At the r²SCAN+rVV10//rev-vdW-DF2 level, HCO adsorbed on Rh(111) already carrying 9.9 CO adsorbates per square nanometre (periodic surface cell of 1.01 square nanometres) (remark: the same calculation in rev-vdW-DF2 missed its lab check on clean surfaces; an adsorbed state may be short-lived; the slab's lower magnetic state isn't used) shows a coverage-induced change in adsorption energy from the clean surface (positive if weaker) of 0.35 eV.